Computed values

| compound | symmetry | case | functional | remark | γ_surf [J/m2] |
|---|---|---|---|---|---|
| AlSi3C3N | Pmm2 | (031) surface | DFT-r2SCAN | may be polar | 3.35 |
| ordered ScSe0.5S0.5 | P63/mmc, #194 | (10-12) face | DFT-r2SCAN | - | 1.08 |
| Pb2ScSbO6 | Pa-3 | (201) surface | DFT-r2SCAN | - | 1.07 |
| Fe3PdN | Pm-3m, #221 | (310) face | DFT-r2SCAN | - | 1.92 |
| Pr2Co2Al | C2/c, #15 | (20-1) face | DFT-r2SCAN | - | 1.10 |
| ordered Sb2Te1.5Se1.5 | R3m, #160 | (10-17) face | r2SCAN+rVV10 | - | 0.41 |
| dibismuth triselenide | Fddd, #70 | (111) face | r2SCAN+rVV10 | - | 0.33 |
| SnTe4 | R-3m, #166 | (01-12) face | r2SCAN+rVV10 | - | 0.33 |
| RbIrTaO6 | Imm2, #44 | (010) face | DFT-r2SCAN | perhaps lowered by a distortion | 1.06 |
| Mg3Ga3N5 | P2/m, #10 | (001) face | DFT-r2SCAN | - | 0.71 |
| Y2B5 | P21/c | (100) surface | DFT-r2SCAN | - | 2.07 |
| CrO3 | Pnma | (310) surface, no spin | r2SCAN+rVV10 | - | 0.38 |